First-principles data

GGA-PBEsol predicts that β-GaAlO$_3$ (100) (d$_{slab}$ = 17.7 Å) has a surface energy of 0.56 J/m². GGA-PBE gives the (110) surface plane of Rb$_2$SiF$_6$ (rubidium fluosilicate) [Fm-3m, cubic] (d$_{slab}$ = 6.1 Å) an E$_{vac}$ − E$_{CBM}$ of 1.49 eV.